{"compound": "Sc4Ir3Ag", "space_group": "R-3m", "method": "DFT-r2SCAN", "average Bader charge of Sc [e]": 1.61, "average Bader charge of Ir [e]": -1.87, "average Bader charge of Ag [e]": -0.83}
{"compound": "NbNi9Ge2", "space_group": "P4/mmm", "method": "DFT-r2SCAN", "average Bader charge of Nb [e]": 1.29, "average Bader charge of Ni [e]": -0.18, "average Bader charge of Ge [e]": 0.17}
{"compound": "BiIn2Mg4", "space_group": "#63", "method": "DFT-r2SCAN", "average Bader charge of Mg [e]": 1.28, "average Bader charge of In [e]": -1.67, "average Bader charge of Bi [e]": -1.78}
{"compound": "Te5Ti3", "space_group": "#2", "method": "r2SCAN+rVV10", "average Bader charge of Ti [e]": 1.42, "average Bader charge of Te [e]": -0.85}
{"compound": "CoLaP2Ru", "space_group": "#119", "method": "DFT-r2SCAN", "average Bader charge of La [e]": 1.53, "average Bader charge of Co [e]": 0.12, "average Bader charge of Ru [e]": -0.20, "average Bader charge of P [e]": -0.73}
{"compound": "Ca6FeN5", "space_group": "#193", "method": "DFT-r2SCAN", "average Bader charge of Ca [e]": 1.42, "average Bader charge of Fe [e]": 0.77, "average Bader charge of N [e]": -1.86}
{"compound": "AgLuS2", "space_group": "#141", "method": "DFT-r2SCAN", "average Bader charge of Ag [e]": 0.46, "average Bader charge of Lu [e]": 2.02, "average Bader charge of S [e]": -1.24}
{"compound": "Ga2Sc", "space_group": "#141", "method": "DFT-r2SCAN", "average Bader charge of Sc [e]": 1.40, "average Bader charge of Ga [e]": -0.70}
{"compound": "Y6SnTe5", "space_group": "C2/m", "method": "r2SCAN+rVV10", "average Bader charge of Y [e]": 1.65, "average Bader charge of Sn [e]": -2.13, "average Bader charge of Te [e]": -1.56}
{"compound": "ordered LiMg0.25Cd0.75", "space_group": "#115", "method": "DFT-r2SCAN", "average Bader charge of Li [e]": 0.85, "average Bader charge of Mg [e]": 1.01, "average Bader charge of Cd [e]": -1.47}
{"compound": "CsF5Zr", "space_group": "#123", "method": "DFT-r2SCAN", "average Bader charge of Cs [e]": 0.95, "average Bader charge of Zr [e]": 2.88, "average Bader charge of F [e]": -0.77}
{"compound": "CeNa2P2", "space_group": "#164", "method": "DFT-r2SCAN", "average Bader charge of Na [e]": 0.79, "average Bader charge of Ce [e]": 1.73, "average Bader charge of P [e]": -1.66}
{"compound": "CuGaPd2", "space_group": "#123", "method": "DFT-r2SCAN", "average Bader charge of Pd [e]": -0.41, "average Bader charge of Cu [e]": 0.20, "average Bader charge of Ga [e]": 0.63}
{"compound": "AgCl6Pb2Tl", "space_group": "#146", "method": "r2SCAN+rVV10", "average Bader charge of Tl [e]": 0.74, "average Bader charge of Ag [e]": 0.63, "average Bader charge of Pb [e]": 1.34, "average Bader charge of Cl [e]": -0.68}
{"compound": "FeNb6W", "space_group": "#139", "method": "DFT-r2SCAN", "average Bader charge of Nb [e]": 0.24, "average Bader charge of W [e]": -0.93, "average Bader charge of Fe [e]": -0.53}
{"compound": "KNi4O12P3", "space_group": "#58", "method": "r2SCAN+U", "average Bader charge of K [e]": 0.89, "average Bader charge of Ni [e]": 1.41, "average Bader charge of P [e]": 3.86, "average Bader charge of O [e]": -1.51}
{"compound": "Ba(ClO3)2·H2O", "space_group": "#15", "method": "DFT-r2SCAN", "average Bader charge of Ba [e]": 1.74, "average Bader charge of H [e]": 0.62, "average Bader charge of Cl [e]": 2.19, "average Bader charge of O [e]": -1.05}
{"compound": "LaSc2Zr", "space_group": "#123", "method": "DFT-r2SCAN", "average Bader charge of La [e]": -0.26, "average Bader charge of Sc [e]": 0.81, "average Bader charge of Zr [e]": -1.36}
{"compound": "F13KSb4", "space_group": "#87", "method": "r2SCAN+rVV10", "average Bader charge of K [e]": 0.90, "average Bader charge of Sb [e]": 2.22, "average Bader charge of F [e]": -0.75}
{"compound": "La5Sb2AsN", "space_group": "P4/mmm", "method": "r2SCAN+rVV10", "average Bader charge of La [e]": 1.45, "average Bader charge of Sb [e]": -1.82, "average Bader charge of As [e]": -1.86, "average Bader charge of N [e]": -1.77}
{"compound": "BCo6P", "space_group": "#5", "method": "DFT-r2SCAN", "average Bader charge of Co [e]": 0.17, "average Bader charge of B [e]": -0.43, "average Bader charge of P [e]": -0.60}
{"compound": "CrNb2Se6", "space_group": "#2", "method": "r2SCAN+rVV10", "average Bader charge of Cr [e]": 1.20, "average Bader charge of Nb [e]": 1.67, "average Bader charge of Se [e]": -0.76}
{"compound": "Cs4Ge2S7", "space_group": "#15", "method": "r2SCAN+rVV10", "average Bader charge of Cs [e]": 0.82, "average Bader charge of Ge [e]": 1.39, "average Bader charge of S [e]": -0.87}
{"compound": "BiS", "space_group": "#8", "method": "r2SCAN+rVV10", "average Bader charge of Bi [e]": 0.92, "average Bader charge of S [e]": -0.92}